At the HSE06 level, ScTaO4 (scandium tantalate) [No. 115] (lattice fixed to that of AlTaO4) shows a calculated energy gap of 4.12 eV.
At the PBE0 level, CaH2O2 [No. 164] (biaxially strained by -1.5% in the (0001) plane) shows a calculated energy gap of 6.89 eV.
At the HSE06@PBE level, ordered Ga0.5Al0.5N [No. 156] (ε_biax = +2% in the (11-20) plane, all other strains zero) shows a calculated energy gap of 3.78 eV.
According to HSE06@PBE, SO2 (sulfur dioxide) [No. 26] has a calculated energy gap of 5.67 eV.